DFT results

According to PBEsol+DMFT, FeCaOS (P2_1) (-2.4% equibiaxial strain in (100)) has a maximum PM-phase persistent d-shell moment of 3.774 Bohr magnetons and a largest instantaneous d-shell magnetic moment of 3.807 Bohr magnetons.
At the DD-RSH-CAM level, Hf3SnO8 (I-42m) shows a calculated minimum direct band gap of 6.797 eV.
At the DFT-LDA level, TiRb2BrCl5 (I4mm) shows a hole conductivity effective mass (directional harmonic mean) of 1.175 mₑ.
According to r2SCAN+D3(BJ), CuK4CsO2S (P4/mmm) (remark: doubtful: it includes the strain energy of another functional's geometry) has an E_f of -1.22 eV/atom.
At the DFT-LDA level, AlGa3Ca (I4mm) (under 8 GPa) shows a density of states N(E) averaged over approximately E_F ± 0.2 eV of 0.177 states/eV per atom.
At the r²SCAN level, WV2C2 (R3m) shows a density of states N(E) averaged over approximately E_F ± 0.2 eV of 0.649 states/eV per atom, an intraband plasma frequency ω_p (isotropic average) of 5.417 eV, a bare in-plane plasma frequency ω_p,ab of 5.071 eV, an intraband plasma frequency ω_p (E ∥ c) of 6.050 eV, a ρ_0λ averaged over transport directions of 7.359 10⁻¹⁶ Ω m² and a basal-plane ρλ of 8.076 10⁻¹⁶ Ω m².
At the r²SCAN level, ZnAg2Hf (Fm-3m) shows a density ρ of 11.04 g/cm3, an average nearest-neighbor distance ⟨d_NN⟩ of 2.821 Å, a lattice constant a of 6.516 Å and a mean Ag-site bond distance (CN = 8) of 2.821 Å.
According to HSE, GaAl5PAs5 (P3m1) (+2.4% biaxial strain in the (0001) plane) has a calculated minimum direct band gap of 1.792 eV.
According to r²SCAN, RbC2O2 (C2/m) (remark: doubtful: it relaxed to a cell whose proportions differ from the given one's by over 8%; without LO-TO splitting) has a maximum zone-center phonon frequency (no LO-TO splitting) of 1797 cm^-1.
At the HSE level, Sc3Se2S2 (C2/m) (+3% equibiaxial strain in (001)) shows a cell volume per atom of 22.1 Å³/atom.
At the HSE level, fluorite-type lead dioxide shows a density of states N(E) averaged over approximately E_F ± 0.2 eV of 0.153 states/eV per atom, an average Fermi velocity of 2.157 10⁵ m/s and an energy relative to the Pnnm phase of 173.1 meV atom⁻¹.
According to GGA-PBEsol, Ga2AlPd4Sc (P4/mmm) has an E_f of -0.81 eV/atom.